Calculated properties

Task: estimate the r2SCAN result for trigonal ordered Zr0.25Ti0.75Sb0.5P0.5 [P3m1, #156].
Answer: ρλ figure of merit along the worst transport axis 50.7 ×10⁻¹⁶ Ω m²

Q: What does r2SCAN give for hexagonal MgCo6P4 [P-6m2, #187]?
A: The ρλ figure of merit along the worst transport axis is 33.7 ×10⁻¹⁶ Ω m² and the transport spin polarisation is 67 %.

Task: estimate the r2SCAN result for ZrMnAl [Imma].
Answer: ρλ figure of merit along the worst transport axis 18.5 ×10⁻¹⁶ Ω m² and transport spin polarisation 19 %

Q: What does r2SCAN give for hexagonal Zr5BSb3 [P63/mcm, #193]?
A: The ρλ figure of merit along the worst transport axis is 40.3 ×10⁻¹⁶ Ω m².

Task: estimate the r2SCAN result for hexagonal K2Ag [P6/mmm, #191].
Answer: ρλ figure of merit along the worst transport axis 29.7 ×10⁻¹⁶ Ω m²

Task: estimate the r2SCAN result for tetragonal Ag2Zn2Ga [P4/mbm, #127].
Answer: ρλ figure of merit along the worst transport axis 13.6 ×10⁻¹⁶ Ω m²

Q: What does r2SCAN give for tetragonal VWRu [P4/nmm, #129]?
A: The ρλ figure of merit along the worst transport axis is 15.1 ×10⁻¹⁶ Ω m².

Q: What does r2SCAN give for orthorhombic VMoRuPt [Pmmm, #47]?
A: The ρλ figure of merit along the worst transport axis is 7.22 ×10⁻¹⁶ Ω m².

Task: estimate the r2SCAN result for ScCoAs [P21/m].
Answer: ρλ figure of merit along the worst transport axis 109 ×10⁻¹⁶ Ω m² and transport spin polarisation -16 %

Task: estimate the r2SCAN result for tetragonal Cr4RuIr3 [I4/mmm, #139].
Answer: ρλ figure of merit along the worst transport axis 8.36 ×10⁻¹⁶ Ω m²

Q: What does r2SCAN give for tetragonal TaNi3Zn2 [P4/mmm, #123]?
A: The ρλ figure of merit along the worst transport axis is 12.2 ×10⁻¹⁶ Ω m².

Q: What does r²SCAN+rVV10 give for SrAg2TeSe4 [Imma]?
A: The ρλ figure of merit along the worst transport axis is 97.7 ×10⁻¹⁶ Ω m².

Q: What does r2SCAN give for tetragonal AgSn4 [P4/nbm, #125]?
A: The ρλ figure of merit along the worst transport axis is 12.0 ×10⁻¹⁶ Ω m².

Q: What does r2SCAN give for orthorhombic LaPdAl4 [Pmma, #51]?
A: The ρλ figure of merit along the worst transport axis is 30.9 ×10⁻¹⁶ Ω m².

Q: What does r2SCAN give for rhombohedral Zr2WCo3 [R-3m, #166]?
A: The ρλ figure of merit along the worst transport axis is 30.0 ×10⁻¹⁶ Ω m².

Task: estimate the r2SCAN result for LaZnGeO [P4/nmm].
Answer: ρλ figure of merit along the worst transport axis 179 ×10⁻¹⁶ Ω m²

Task: estimate the r2SCAN result for tetragonal YTiGa [P4/nmm, #129].
Answer: ρλ figure of merit along the worst transport axis 45.0 ×10⁻¹⁶ Ω m² and transport spin polarisation 57 %

Task: estimate the r2SCAN result for hexagonal Ba2Mg6Zn3 [P-62m, #189].
Answer: ρλ figure of merit along the worst transport axis 25.1 ×10⁻¹⁶ Ω m²

Task: estimate the r2SCAN result for rhombohedral Mg2Zr2Pd3 [R3m, #160].
Answer: ρλ figure of merit along the worst transport axis 34.6 ×10⁻¹⁶ Ω m²

Q: What does r2SCAN give for MgCu2In [P63/mmc]?
A: The ρλ figure of merit along the worst transport axis is 16.3 ×10⁻¹⁶ Ω m².

Task: estimate the r2SCAN result for monoclinic YZrTaN3 [P21/m, #11].
Answer: ρλ figure of merit along the worst transport axis 41.7 ×10⁻¹⁶ Ω m²

Q: What does r2SCAN give for tetragonal BaAgIn2Sn [I4mm, #107]?
A: The ρλ figure of merit along the worst transport axis is 122 ×10⁻¹⁶ Ω m².

Task: estimate the r2SCAN result for CaY4Ag5 [P4/mmm].
Answer: ρλ figure of merit along the worst transport axis 19.5 ×10⁻¹⁶ Ω m²

Task: estimate the r2SCAN result for rhombohedral Y2VCo16 [R3m, #160].
Answer: ρλ figure of merit along the worst transport axis 20.0 ×10⁻¹⁶ Ω m² and transport spin polarisation 70 %